{"compound": "clean Ru(0001)", "system": "adsorbed product of the step NH2* → NH* + H* (earlier: NH2 is adsorbed alone), coverage 0.99 per nm²", "method": "r²SCAN on r²SCAN+rVV10 geometries", "remark": "the product may have lower forms", "adsorbate-modified work function [eV]": 4.75}
{"compound": "β-Si3N4(0001) with 6.0 NH2 and 6.0 NH per nm²", "system": "band of the symmetric C-H stretch of CH3 bonded to Si (one mode per cell) at the reacting site after the step N-H* + SiMe2(NMe2)2 → N-SiMe(NMe2)2* + CH4, 1.5 nm² cell", "method": "GGA-PBEsol", "remark": "not checked against measurements; the product may have lower forms", "I_IR per cell (E ⊥ surface) [km/mol]": 6.2}
{"compound": "NiAl (nickel monoaluminide)", "space_group": "Pm-3m", "system": "free-standing (111) slab, 1.07 nm thick,, 13 atomic layers, both faces Al-terminated, with 7.1 N atoms/nm² adsorbed in an ordered layer on the top face", "method": "PBEsol on rescaled r²SCAN geometries", "remark": "not checked against measurements", "adsorption energy per N atom relative to ½ N2 (negative = bound, no ZPE) [eV]": -0.30}
{"compound": "amorphous InGaZnO4 (cooled at 270 K/ps)", "system": "O atom (bonded to 1 In and 2 Ga; 1.80 Å from the defect) at an O vacancy holding one H (charge -1; as H on metal; the missing O was bonded to 2 In and 1 Ga; nearest metals Ga at 1.6 Å, In at 2.1 Å, In at 2.7 Å, Ga at 3.5 Å and Ga at 3.6 Å)", "method": "r²SCAN", "remark": "not checked against measurements; a learned potential made the glass; it may ionize in a larger cell; metals trap two of the electrons, and in HSE06 such forms are almost never as stable as charge +1; without the cell's charged background, about 0.2 eV higher per unit of positive charge; with the core hole its sign may differ", "initial-state O 1s core-level binding energy shift relative to the O average in the defect-free film [eV]": -0.17, "initial-state O 1s core-level binding energy shift relative to the same atom in the defect-free structure [eV]": -0.26}
{"compound": "amorphous In-Ga-Zn oxide (In:Ga:Zn = 3:1:2)", "system": "O atom (bonded to 4 In; 2.76 Å from the defect) at an O vacancy holding one H (charge +1; as H on metal; the missing O was bonded to 2 In, 1 Ga and 1 Zn; nearest metals Zn at 2.0 Å, In at 2.1 Å, Ga at 2.3 Å, In at 2.5 Å and Zn at 3.2 Å)", "method": "HSE06 on r²SCAN geometries", "remark": "such values missed their lab check; a learned potential made the glass", "¹⁷O QCC (C_Q) [MHz]": 4.18}
{"compound": "a-SiO2 (4.1 OH/nm²)", "system": "reaction [C2H3O2]* + Ru(EtCp)(dmpd) → dmpd* + [C2H3O2]Ru(EtCp) (Ru(EtCp)(dmpd) = (2,4-dimethylpentadienyl)(ethylcyclopentadienyl)ruthenium) at a full inhibitor layer of acetic acid (bound by AcOH + OH* → C2H3O2* + H2O; 3.4 per nm²), less one molecule per cell,, 1.45 nm² cell", "method": "optB88-vdW//r²SCAN+rVV10", "remark": "not checked against measurements; one patch of a glass that a learned potential made; the slab has a lower form", "ΔE_r for non-interacting reactants going to non-interacting products [eV]": 1.82}
{"compound": "gas-phase ion-pair formation e⁻ + 1,3,5-C6H3F3 → C6H2F3⁺ (SMILES Fc1[c]c(F)cc(F)c1) + H⁻ + e⁻", "system": "parent molecule: 1,3,5-trifluorobenzene", "method": "B2GP-PLYP-D3(BJ)//ωB97X-D3(BJ)", "remark": "not checked against measurements", "thermochemical onset at 0 K [eV]": 14.06}
{"compound": "Cu", "space_group": "Fm-3m", "system": "Mo-Cl pair (Mo on Cu's site and Cl on Cu's site), 108-site supercell, 4.92 Å apart, on lattice sites 5.05 Å apart, sharing 1 host neighbour", "method": "r²SCAN", "remark": "this method missed its lab check on indium's pairs in Cu and Ag", "binding energy E_b (positive values indicate an attractive interaction) [eV]": 0.065}